Calculated properties

Compound, Space group, Case, Functional, Remark, Mean electron mass [electron masses]
Al1 As7 Ga4 In2, Imm2, -, GGA-PBE, doubtful: the gap is so narrow that the bands may be inverted, 0.02
Ge1 Pb1 S1 Se1, Pmc2_1, "-1.5% biaxial strain in the (010) plane, other dimensions held", PW91, doubtful, 0.21
La3AlO6, Amm2, -, GGA-PBE, doubtful, 0.79
Cd1 Ga1 In1 Se4, I-4, -3% biaxial strain in the (110) plane, GGA-PBEsol, -, 0.10